| Crystal | Space group | System | Theory | Result |
|---|---|---|---|---|
| PbCaK2Cl6 | Fm-3m, cubic | - | DSH | computed band-gap energy 6.70 eV |
| NiCuAl4 | P3m1 | -3% biaxial strain in the (10-10) plane, other dimensions held | optB88-vdW | electronic density of states near the Fermi level (within about 0.2 eV) 0.320 states/eV per atom |
| PtCu2 | P-3m1, trigonal | - | r²SCAN | elastic stiffness constant C13 129.9 GPa; elastic stiffness constant C33 300.1 GPa; elastic stiffness constant C44 52.33 GPa; ν_VRH 0.339; isotropic aggregate VP 4.600 km/s; speed of sound (shear waves, polycrystal) 2.270 km/s |
| NbSe (niobium monoselenide) | P63/mmc, hexagonal | - | r²SCAN+rVV10 | electronic density of states near the Fermi level (within about 0.2 eV) 0.739 states/eV per atom; mean carrier speed at the Fermi energy 4.940 10⁵ m/s |